Calculations on PtTi15O32 [P1] with DFT (r2SCAN) yield an elastic shear modulus of 89 GPa and a Young's modulus of 233 GPa. With r2SCAN+U, we obtain for BaF6PbSn [P4/nmm] an elastic shear modulus of 20 GPa and a Young's modulus of 50 GPa. With r2SCAN+rVV10, we obtain for KNb4Pb2Sn3Ti8Tl [C2/m] an elastic shear modulus of 28 GPa and a Young's modulus of 73 GPa. With r2SCAN+U+rVV10, we obtain for CoO3Te [R-3] an elastic shear modulus of 26 GPa and a Young's modulus of 65 GPa. Calculations on As7Ba7CCu4LaO32 [Pm] with r2SCAN+U yield an elastic shear modulus of 19 GPa and a Young's modulus of 51 GPa. With r2SCAN+rVV10, we obtain for Sm2(O2)(SeO3)2·2H2O [P21/c] an elastic shear modulus of 26 GPa and a Young's modulus of 62 GPa. Calculations on CsLaTe2 [C2/m] with r2SCAN+rVV10 yield an elastic shear modulus of 13 GPa and a Young's modulus of 34 GPa. With r2SCAN+rVV10, we obtain for BaLa3Sr2Te6 [P4/mmm] an elastic shear modulus of 26 GPa and a Young's modulus of 66 GPa. Calculations on TlYCdS3 [Cmcm] with DFT (r2SCAN) yield an elastic shear modulus of 13 GPa and a Young's modulus of 35 GPa. Calculations on Ru3V [P63/mmc] with DFT (r2SCAN) yield an elastic shear modulus of 117 GPa and a Young's modulus of 309 GPa. With DFT (r2SCAN), we obtain for AlFe2Ta4 [P6/mmm] an elastic shear modulus of 94 GPa and a Young's modulus of 240 GPa. With r2SCAN+rVV10, we obtain for AlSbTeZn [R3m] an elastic shear modulus of 29 GPa and a Young's modulus of 73 GPa. Calculations on Bi4CsSeTi3 [P6/mmm] with r2SCAN+rVV10 yield an elastic shear modulus of 17 GPa and a Young's modulus of 42 GPa. Calculations on Ca12Cr11O48Ta [C222] with r2SCAN+U yield an elastic shear modulus of 29 GPa and a Young's modulus of 79 GPa. Calculations on AlNbO3 [Cm] with DFT (r2SCAN) yield an elastic shear modulus of 112 GPa and a Young's modulus of 284 GPa. Calculations on Cd2Cu3Ge [P4132] with DFT (r2SCAN) yield an elastic shear modulus of 39 GPa and a Young's modulus of 104 GPa. Calculations on BiInNb4 [I4mm] with r2SCAN+rVV10 yield an elastic shear modulus of 32.6 GPa and a Young's modulus of 88.7 GPa. With r2SCAN+rVV10, we obtain for ZnBeSe2 [P-4m2] an elastic shear modulus of 40 GPa and a Young's modulus of 102 GPa. With DFT (r2SCAN), we obtain for Li5Se12Ta6 [P-31m] an elastic shear modulus of 44 GPa and a Young's modulus of 107 GPa. Calculations on C2O4Rb2 [Pbam] with DFT (r2SCAN) yield an elastic shear modulus of 12 GPa and a Young's modulus of 31 GPa. With DFT (r2SCAN), we obtain for AgSe2Tb [Pnma] an elastic shear modulus of 23 GPa and a Young's modulus of 60 GPa. Calculations on As12Sn10Sr7 [C2/m] with r2SCAN+rVV10 yield an elastic shear modulus of 33 GPa and a Young's modulus of 80 GPa. With DFT (r2SCAN), we obtain for kravtsovite (Ag2PdS) an elastic shear modulus of 15 GPa and a Young's modulus of 43 GPa. Calculations on C3Cr4N [P-6m2] with DFT (PBEsol) yield an elastic shear modulus of 292 GPa and a Young's modulus of 696 GPa. Calculations on AsBaNi2P [I4mm] with DFT (r2SCAN) yield an elastic shear modulus of 35 GPa and a Young's modulus of 92 GPa. Calculations on LiMg3N8Zr4 [P-4m2] with DFT (r2SCAN) yield an elastic shear modulus of 118 GPa and a Young's modulus of 292 GPa. With DFT (r2SCAN), we obtain for Mo3Sc [P3m1] an elastic shear modulus of 56 GPa and a Young's modulus of 152 GPa. Calculations on Ce12CsO24 [R-3] with DFT (r2SCAN) yield an elastic shear modulus of 52 GPa and a Young's modulus of 141 GPa. With r2SCAN+U, we obtain for Ca2W3O8 [Cm] an elastic shear modulus of 61 GPa and a Young's modulus of 161 GPa. Calculations on Al2TaSe4 [P-3m1] with r2SCAN+rVV10 yield an elastic shear modulus of 16 GPa and a Young's modulus of 40 GPa. Calculations on FeGa3 [P42/mnm] with DFT (r2SCAN) yield an elastic shear modulus of 75 GPa and a Young's modulus of 186 GPa. With DFT (r2SCAN), we obtain for Au3InPt4 [P4/mmm] an elastic shear modulus of 42 GPa and a Young's modulus of 119 GPa.